DFT results

Formula, Symmetry, System, Functional, Remark, E_form [eV]
ordered Ta0.25Nb0.75N, "Amm2, no. 38", "neutral Nb vacancy (VNb) (site 3 of 3), 24-atom supercell, referenced to the pure elements", rev-vdW-DF2, doubtful: it includes the strain energy of another functional's geometry, 3.52
Sn4Au3Ba2As, "P-4m2, no. 115", "neutral Ba vacancy (VBa), 30-atom supercell, referenced to the pure elements", r²SCAN+SOC, doubtful: it includes the strain energy of another functional's geometry, 3.73